DFT results

Q: What does PET-OMat-S+D3(BJ) (machine-learned potential) give for trigonal ordered Ga0.5Al0.5Te0.375Se0.125S0.5 (P3m1, No. 156)?
A: The G_VRH is 16.55 GPa, the polycrystalline Young's modulus (Hill) is 41.54 GPa, the elastic modulus C11 is 87.71 GPa, the elastic modulus C12 is 21.72 GPa, the elastic modulus C13 is 10.05 GPa and the elastic modulus C33 is 31.08 GPa.

Q: What does Stillinger-Weber (force field) give for trigonal Cd5HgSe6 (P31m, No. 157)?
A: The G_VRH is 28.92 GPa, the polycrystalline Young's modulus (Hill) is 73.46 GPa, the mixing energy relative to CdSe and HgSe in the P63mc structure is 0.043 meV/atom, the isotropic Poisson ratio (VRH) is 0.270, the vL (polycrystal) is 3.859 km s⁻¹ and the shear sound speed (polycrystalline) is 2.166 km s⁻¹.